ordered In0.75Ga0.25P0.5Sb0.5 (space group P1, triclinic), zinc on the gallium site (Zn_Ga), 1 in every 4 substituted; LDA (remark: doubtful: it includes the strain energy of another functional's geometry); energy of substitution 0.3 eV